Calculated properties

Q: What does DFT (r2SCAN) give for a near-interface Ge2O≡Ge• center with added F in Al<sub>2</sub>O<sub>3</sub>/Ge(001) (interface 2 (lower Ge(001) face in contact with Al<sub>2</sub>O<sub>3</sub>), 0.2 Å into the Ge) (remark: one site in one model; the site was built around H, so may be tight; a lower structure may be missing; not checked against measurements)?
A: The binding energy (positive if bound) relative to a free F atom (charge 0 before and after) is 4.32 eV, the binding energy (positive if bound) relative to a free F atom (Fermi level at the VBM of Ge) is 4.26 eV, the binding energy (positive if bound) relative to a free F atom (Fermi level at mid-gap of Ge) is 4.13 eV and the binding energy (positive if bound) relative to a free F atom (Fermi level at the CBM of Ge) is 4.00 eV.

Task: estimate the DFT (r2SCAN) result for an O atom (bonded to 1 In and 3 Zn; 3.15 Å from the defect) at an O vacancy holding one H (charge -1; as H on metal; the missing O was bonded to 1 In and 3 Zn; nearest metals In at 1.9 Å, Zn at 1.9 Å, Zn at 2.3 Å, Zn at 2.4 Å and Zn at 3.6 Å) in amorphous In-Zn oxide (In:Zn = 1:2) (remark: such values missed their lab check; a learned potential made the glass; it may ionize in a larger cell; metals trap two of the electrons, and in HSE06 such forms are almost never as stable as charge +1; the sign means little, as η is near 1).
Answer: quadrupole coupling C_Q of ¹⁷O 1.49 MHz and field-gradient asymmetry η 0.99

Task: estimate the r²SCAN+rVV10 result for the 180° domain wall on (110) in tetragonal BaTiO3 (at -1% biaxial strain across the polar axis) (remark: this method missed its lab check).
Answer: wall width 2ξ of a tanh profile 3.1 Å

Task: estimate the DFT (r2SCAN) result for an Ir interstitial (Ir<sub>i</sub>) in α-quartz silica (μ<sub>tot</sub>(q = -1) = 0 μB, μ<sub>tot</sub>(q = -2) = 1 μB, q = -1 in a metastable atomic configuration) (remark: this method missed its lab check).
Answer: transition level above valence band (-1/-2) 5.22 eV and transition level below conduction band (-1/-2) 1.39 eV

Q: What does HSE06-D3//r²SCAN+rVV10 give for SF<sub>4</sub> bound to hydroxylated monoclinic HfO<sub>2</sub>(-111), areal OH densities: terminal 2.3/nm², bridging 2.3/nm² (coverage 0.76 per nm², reacted: split into SF3 (on O) and F (on Hf), 1 S-F bond opened) (remark: not checked against measurements; other products may be lower)?
A: The reactive adsorption energy from the gas (negative if exothermic) is -1.54 eV.

Q: What does harmonic transition-state theory on RPBE//rev-vdW-DF2 give for the reaction SiCl2F2* → SiCl2F* + F* on Si-terminated C54-TiSi2(111) (remark: DFT didn't follow the whole path; the reactant is unbound in this method, so this means little)?
A: The log10 of the forward rate constant in s⁻¹ (200 °C) is 1.8, the log10 of the forward rate constant in s⁻¹ (300 °C) is 3.5 and the log10 of the forward rate constant in s⁻¹ (400 °C) is 4.8.

Task: estimate the DFT (r2SCAN) result for an O atom (neighbours Zn at 1.90 Å (which has 4 O), In at 2.08 Å (4 O), Zn at 2.16 Å (4 O), In at 2.23 Å (5 O); 3.98 Å from the defect) at an O vacancy (charge +2; the missing O was bonded to 3 In and 1 Zn; nearest metals In at 2.4 Å, In at 2.6 Å, Zn at 2.8 Å, In at 3.2 Å and Zn at 3.3 Å) in reduced-density amorphous InGaZnO<sub>4</sub> (ρ = 5.24 g cm⁻³) (remark: not checked against measurements; a learned potential made the glass; includes a lasting rearrangement of the glass; without the cell's charged background, about 0.2 eV higher per unit of positive charge; with the core hole its sign may differ).
Answer: initial-state O 1s binding-energy shift (relative to its element's mean in the defect-free film) 0.19 eV and initial-state O 1s binding-energy shift (relative to the same atom without the defect) 0.62 eV

Q: What does r²SCAN+rVV10 give for tetragonal P42/nmc HfO<sub>2</sub> with Yb substituting 6.25% of the cation sites and charge-compensating vacancies on 1.56% of the O sites (no applied stress, one SQS realization with cell contents Hf<sub>30</sub>Yb<sub>2</sub>O<sub>63</sub>)?
A: The effective coordination number of Yb is 7.6, the mean bond length of Yb is 2.290 Å, the effective coordination number of Hf is 6.7, the mean bond length of Hf is 2.142 Å, the effective coordination number of O is 3.4 and the mean bond length of O is 2.149 Å.